SrO (P63/mmc, no. 194) / DFT (r2SCAN) / electron mass (in the ab plane) 0.68 m_e / electron mass (along c) 0.52 m_e [measured: SrO (Fm-3m): electron mass 0.77 m_e (polaron, Hall mobility)]
KFeAsF6 (C2, no. 5) / r2SCAN+U / electron mass (along b) 1.8 m_e / electron mass (along c) 2.0 m_e / electron mass (along a) 3.1 m_e
RaLaCuO2(BO3) (P4bm) / DFT (r2SCAN) / electron mass (in the ab plane) 0.65 m_e / electron mass (along c) 45 m_e
Na3OsCl8 (C222, no. 21) / r2SCAN+rVV10 / electron mass (along a) 3.9 m_e / electron mass (along b) 41 m_e